At the HSE06 level, a Si vacancy near the Si4O5N2/Si(001) interface (3.3 Å on the Si side of interface 2, site bonded to 4 Si atoms) (remark: one site in one model; one charge is only metastable; includes a wider rearrangement of the stack; the carrier is trapped on other atoms nearby; its rebonding leaves an atom further out short of a bond; not converged with the cell's size; this method missed its lab check) shows a (+2/+1) charge transition level above the Si VBM of -0.21 eV, a trap level depth Ec − Et for the +2/+1 transition, relative to Ec of silicon of 1.33 eV, an ε(+2/+1) − E_VBM, a-Si4O5N2 of 2.00 eV and an Ec − E(+2/+1), amorphous Si4O5N2 of 4.01 eV.